a mean-field microkinetic model on RPBE//rev-vdW-DF2 (worse than guessing on published processes) run on thermal ALD of HfSi on Si-terminated HfSi(210) (axes b < c < a) from HfF4, then SiH4, doses: 10 Pa for 2 s then 100 Pa for 10 s, with 5 s purges (remark: this model missed its lab check; some by-products' volatility is assumed; no growth of HfSi; that may be false, as this functional puts deposition too far uphill) finished: net Hf atom uptake per ALD cycle at 100 °C = 0.00 atoms/nm², net Si atom uptake per ALD cycle at 100 °C = 0.00 atoms/nm², net Hf atom uptake per ALD cycle at 200 °C = 0.00 atoms/nm², net Si atom uptake per ALD cycle at 200 °C = 0.00 atoms/nm², net Hf atom uptake per ALD cycle at 300 °C = 0.00 atoms/nm², net Si atom uptake per ALD cycle at 300 °C = 0.00 atoms/nm²